Formula & Symmetry & Method & Result \\
\hline
Mg4Ag & R-3m & DFT-r2SCAN & mean Bader charge (Mg) 0.43 e; mean Bader charge (Ag) -1.73 e \\
Mn3Rh3Se8 & R-3m & DFT-r2SCAN & mean Bader charge (Mn) 1.12 e; mean Bader charge (Rh) 0.39 e; mean Bader charge (Se) -0.57 e \\
CaCuTe3Y & P21/m & r2SCAN+rVV10 & mean Bader charge (Ca) 1.48 e; mean Bader charge (Y) 1.85 e; mean Bader charge (Cu) 0.13 e; mean Bader charge (Te) -1.15 e \\
C5H3ClCuNS & P21/c & r2SCAN+rVV10 & mean Bader charge (Cu) 0.58 e; mean Bader charge (C) 0.19 e; mean Bader charge (N) -1.29 e; mean Bader charge (H) 0.10 e; mean Bader charge (S) -0.29 e; mean Bader charge (Cl) -0.25 e \\
C4H14N16O2 & P-1 & r2SCAN+rVV10 & mean Bader charge (C) 1.46 e; mean Bader charge (H) 0.48 e; mean Bader charge (O) -0.64 e; mean Bader charge (N) -0.71 e \\
GeRuTb & Pnma & DFT-r2SCAN & mean Bader charge (Tb) 1.48 e; mean Bader charge (Ru) -0.97 e; mean Bader charge (Ge) -0.52 e \\
CaF6NiRb2 & Fm-3m & r2SCAN+U & mean Bader charge (Rb) 0.90 e; mean Bader charge (Ca) 1.66 e; mean Bader charge (Ni) 1.49 e; mean Bader charge (F) -0.83 e \\
lithium hexafluorotantalate & R-3 & DFT-r2SCAN & mean Bader charge (Li) 0.93 e; mean Bader charge (Ta) 3.31 e; mean Bader charge (F) -0.71 e \\
FePtW2 & P4/mmm & DFT-r2SCAN & mean Bader charge (W) 0.52 e; mean Bader charge (Fe) 0.26 e; mean Bader charge (Pt) -1.30 e \\
CoSnZn & P21/m & DFT-r2SCAN & mean Bader charge (Co) -0.25 e; mean Bader charge (Zn) 0.12 e; mean Bader charge (Sn) 0.13 e \\
Ba6PdRh & C2/m & r2SCAN+rVV10 & mean Bader charge (Ba) 0.60 e; mean Bader charge (Rh) -1.93 e; mean Bader charge (Pd) -1.68 e \\
Li5Tl2 & R-3m & DFT-r2SCAN & mean Bader charge (Li) 0.85 e; mean Bader charge (Tl) -2.12 e \\
Sc2ZrTiN4 & P2/m & DFT-r2SCAN & mean Bader charge (Sc) 1.80 e; mean Bader charge (Zr) 2.13 e; mean Bader charge (Ti) 1.86 e; mean Bader charge (N) -1.90 e \\
Y8GeP3Te3 & R-3m & r2SCAN+rVV10 & mean Bader charge (Y) 1.62 e; mean Bader charge (Ge) -2.09 e; mean Bader charge (P) -2.12 e; mean Bader charge (Te) -1.50 e \\
ScZr3 & Pmm2 & DFT-r2SCAN & mean Bader charge (Sc) 1.13 e; mean Bader charge (Zr) -0.38 e \\
AsCuLaO & P4/nmm & DFT-r2SCAN & mean Bader charge (La) 2.00 e; mean Bader charge (Cu) 0.18 e; mean Bader charge (As) -0.84 e; mean Bader charge (O) -1.35 e \\
Sb4TeY5 & I4/m & r2SCAN+rVV10 & mean Bader charge (Y) 1.73 e; mean Bader charge (Sb) -1.80 e; mean Bader charge (Te) -1.45 e \\
Ba4I4Pt & C2/m & r2SCAN+rVV10 & mean Bader charge (Ba) 1.31 e; mean Bader charge (Pt) -2.04 e; mean Bader charge (I) -0.80 e \\
SrRhGa2 & Pnma & DFT-r2SCAN & mean Bader charge (Sr) 1.31 e; mean Bader charge (Rh) -1.08 e; mean Bader charge (Ga) -0.12 e \\
ordered KHg0.5Cd0.5Br3 & R3 & r2SCAN+rVV10 & mean Bader charge (K) 0.87 e; mean Bader charge (Hg) 0.79 e; mean Bader charge (Cd) 1.08 e; mean Bader charge (Br) -0.60 e \\
Pt2NbAl & P4/mmm & DFT-r2SCAN & mean Bader charge (Pt) -1.66 e; mean Bader charge (Nb) 1.11 e; mean Bader charge (Al) 2.21 e \\
LaMgRh & Pnma & DFT-r2SCAN & mean Bader charge (La) 1.23 e; mean Bader charge (Mg) 1.35 e; mean Bader charge (Rh) -2.59 e \\
Cl6Na2RhTl & R3 & r2SCAN+rVV10 & mean Bader charge (Na) 0.88 e; mean Bader charge (Tl) 0.75 e; mean Bader charge (Rh) 1.04 e; mean Bader charge (Cl) -0.59 e \\
CrO9Sr3Ti2 & C2/m & r2SCAN+U & mean Bader charge (Sr) 1.63 e; mean Bader charge (Cr) 2.10 e; mean Bader charge (Ti) 2.37 e; mean Bader charge (O) -1.30 e \\